RPBE//rev-vdW-DF2 predicts that the reaction C2H2* → 2 CH* on Si-terminated ZrSi2(021) (axes c < a < b) has a forward barrier Ea,fwd, referenced to the adsorbed reactant of 1.31 eV and an Ea,app (from the gas-phase reactant) of -0.59 eV.

r²SCAN+rVV10//rev-vdW-DF2 predicts that the reaction Ru(MeCp)2* → Ru(cyclo[C(CH2)CHCHCHCH])(MeCp)* + H* on Ru(0001) precovered with 10.1 H per nm² (in-plane cell area 1.59 nm²) (remark: the same calculation in rev-vdW-DF2 missed its lab check on clean surfaces' barriers; the search may have missed a lower arrangement of the layer) has a forward barrier Ea,fwd, referenced to the adsorbed reactant of 0.52 eV and a transition-state destabilization relative to the clean surface, both energies referenced to the gas (positive = less stable) of 0.30 eV.

r²SCAN+rVV10//rev-vdW-DF2 gives the AlH(CH3)2* → Al(CH3)2* + H* step on Al-terminated Al3Ti(110) at a CH3CH(CH3)O precoverage of 3.6 nm⁻² (in-plane cell area 1.4 nm²) (remark: the same calculation in rev-vdW-DF2 missed its lab check on clean surfaces' barriers; the layer rearranges into a higher form than its reference, and a lower one may exist; an adsorbed state may be short-lived; the barrier may be too low, as DFT didn't follow the whole path) a forward barrier Ea,fwd, referenced to the adsorbed reactant of 0.70 eV and a transition-state energy relative to the separately adsorbed products of 1.63 eV.

RPBE//rev-vdW-DF2 gives the reaction Ir(C2H4)2(acac)* → Ir(C2H4)(acac)* + C2H4* on Ir(111) precovered with 5.6 NH per nm² (1.61 nm² cell, acac: acetylacetonate) (remark: the layer has a lower arrangement that the search missed; the layer rearranges into a higher form than its reference, and a lower one may exist; the search may have missed a lower arrangement of the layer; the reactant is unbound in this method, so this means little) a forward barrier Ea,fwd, referenced to the adsorbed reactant of 0.79 eV.

optB88-vdW//rev-vdW-DF2 gives CO loss from cyclo[C(CHCO)CHCHCHCH]* on Rh(100) to give cyclo[C(CH)CHCHCHCH]* and CO* (remark: the same calculation in rev-vdW-DF2 missed its lab check) a forward barrier Ea,fwd, referenced to the adsorbed reactant of 0.55 eV.

rev-vdW-DF2 gives SiH3N(CH3)2(a) → N(CH3)2(a) + SiH3(a) on Si-terminated CoSi2(111) with 3.6 adsorbed CO per nm² (in-plane cell area 1.12 nm²) (remark: this method missed its lab check on clean surfaces' barriers; a lower path may have been missed) a forward barrier Ea,fwd, referenced to the adsorbed reactant of 0.70 eV.

rev-vdW-DF2 gives the CH3O–H bond-breaking step CH3OH* → CH3O* + H* on Al-terminated D023-ZrAl3(110) (remark: this method missed its lab check) a forward barrier Ea,fwd, referenced to the adsorbed reactant of 0.44 eV and an Ea,app (from the gas-phase reactant) of -0.35 eV.

optB88-vdW//rev-vdW-DF2 gives the reaction NiCp(NO)* → Ni(NO)* + (Cp)* on Ni/Si-terminated NiSi(111) precovered with 2.6 Si per nm² (in-plane cell area 1.16 nm²) (remark: the same calculation in rev-vdW-DF2 missed its lab check on clean surfaces' barriers; an adsorbed state may be short-lived; the path may rise further; only an estimate, as no saddle converged) a forward barrier Ea,fwd, referenced to the adsorbed reactant of 0.94 eV.

optB88-vdW//rev-vdW-DF2 gives the reaction Hf(cyclo[CCHCHCHCH])Cp(NH)Cl* → Hf(cyclo[CCHCHCHCH])CpCl* + NH* on Hf/N-terminated HfN(100) (remark: the same calculation in rev-vdW-DF2 missed its lab check) a forward barrier Ea,fwd, referenced to the adsorbed reactant of 1.57 eV.

RPBE//rev-vdW-DF2 gives Ti(CH3)Cl3* → Ti(CH3)Cl2* + Cl* on Si-terminated C54-TiSi2(111) with preadsorbed CH3 at 8.8 nm⁻² (in-plane cell area 1.36 nm²) (remark: the surface itself rearranges; an adsorbed state may be short-lived; it may split as it lands; the barrier may be too high, as the path starts above the reactants' lowest state; the layer rearranges into a higher form than its reference, and a lower one may exist; may include a further rebuilding of the surface; the reactant is unbound in this method, so this means little) a forward barrier Ea,fwd, referenced to the adsorbed reactant of 3.43 eV.

RPBE//rev-vdW-DF2 predicts that the reaction MoH2Cp2* → MoH2(Cp)* + (Cp)* on Si-terminated tetragonal MoSi2(112) precovered with 19.4 Mo per nm² (in-plane cell area 1.65 nm²) (remark: an adsorbate's ring lies on the surface, and has nearly left its metal; an adsorbed state may be short-lived; the surface itself rearranges; DFT didn't follow the whole path) has a forward barrier Ea,fwd, referenced to the adsorbed reactant of 0.67 eV.

optB88-vdW//rev-vdW-DF2 predicts that the reaction Cu(hfac)(cod)* → Cu(cod)* + hfac* on Al-terminated θ-CuAl2(001) precovered with 15.9 Al per nm² (1.83 nm² cell, cod: 1,5-cyclooctadiene, hfac: hexafluoroacetylacetonate) (remark: the same calculation in rev-vdW-DF2 missed its lab check on clean surfaces' barriers; the surface itself rearranges; the saddle has no imaginary mode on a rigid slab) has a forward barrier Ea,fwd, referenced to the adsorbed reactant of 0.20 eV.

rev-vdW-DF2 gives the reaction SiH2Cl2* → SiHCl2* + H* on Si-terminated IrSi(011) (axes b < a < c) precovered with 7.6 Si per nm² (1.57 nm² cell) (remark: this method missed its lab check on clean surfaces' barriers) a forward barrier Ea,fwd, referenced to the adsorbed reactant of 0.16 eV, an Ea,app (from the gas-phase reactant) of -0.27 eV and a transition-state destabilization relative to the clean surface, both energies referenced to the gas (positive = less stable) of 0.13 eV.

rev-vdW-DF2 predicts that the reaction SiH2I2* → SiHI2* + H* on Si-terminated Mo3Si(110) precovered with 3.7 PF3 per nm² (1.35 nm² cell) (remark: this method missed its lab check on clean surfaces' barriers; the layer rearranges into a higher form than its reference, and a lower one may exist; the saddle is mainly another motion than the bond's breaking) has a forward barrier Ea,fwd, referenced to the adsorbed reactant of 0.00 eV, an Ea,app (from the gas-phase reactant) of -0.97 eV and a transition-state destabilization relative to the clean surface, both energies referenced to the gas (positive = less stable) of 0.80 eV.

optB88-vdW//rev-vdW-DF2 predicts that the reaction Ru(tmm)(CO)3* → Ru(CH2C(CH)CH2)(CO)3* + H* on Al-terminated RuAl(100) precovered with 6.2 CH3 per nm² (1.61 nm² cell, tmm: trimethylenemethane) (remark: the same calculation in rev-vdW-DF2 missed its lab check on clean surfaces' barriers; the barrier may be too high, as the path starts above the reactants' lowest state; the barrier may be too low, as DFT didn't follow the whole path) has a forward barrier Ea,fwd, referenced to the adsorbed reactant of 1.82 eV, an Ea,app (from the gas-phase reactant) of 0.99 eV and a transition-state destabilization relative to the clean surface, both energies referenced to the gas (positive = less stable) of 1.36 eV.

r²SCAN+rVV10//rev-vdW-DF2 predicts that the fragmentation of surface-bound Mo(NH3)P into surface-bound MoP and NH3 on the (001) face of beta-Mo2N terminated by molybdenum and nitrogen (remark: the same calculation in rev-vdW-DF2 missed its lab check) has a forward barrier Ea,fwd, referenced to the adsorbed reactant of 0.85 eV.